Calculations on Zr2O3S (space group Pmm2) with SevenNet-0+D3(BJ) (machine-learned potential) (remark: doubtful: it relaxed to a cell whose proportions differ from the given one's by over 8%) yield a volume of 15.8 Å³/atom.

Calculations on Ni6GeSi (space group P4/mmm) (+2% uniaxial strain along [001]) with PBE yield a volume of 11.2 Å³/atom.